Sn2CuSrSe4 (Cmcm) / r²SCAN+rVV10 / states at the Fermi level per eV per atom of its element (Sr 4d): 0.12 / states at the Fermi level per eV per atom of its element (Cu 3d): 0.17 / states at the Fermi level per eV per atom of its element (Sn 5s): 0.29 / states at the Fermi level per eV per atom of its element (Sn 5p): 0.086 / states at the Fermi level per eV per atom of its element (Se 4p): 0.29
BaMg11Zn (C2/m) / DFT-r2SCAN / elastic constant (C44): 37.7 GPa / elastic constant (C55): 20.5 GPa / elastic constant (C66): 19.8 GPa / elastic constant (C15): -0.1 GPa / elastic constant (C25): -4.8 GPa / elastic constant (C35): 1.7 GPa
CrAuGeSe3 (Cmcm) / DFT-r2SCAN / electron density of states mass: 4.4 m_e / effective density of conduction states at 300 K: 2.3e+20 per cm³ / distance to the next conduction band of its spin: 0.00 eV / hole mass: 0.80 m_e / hole density of states mass: 0.83 m_e / effective density of valence states at 300 K: 1.9e+19 per cm³
PuRb5O6 (C2/m) / DFT-r2SCAN / elastic constant (C46): -2.6 GPa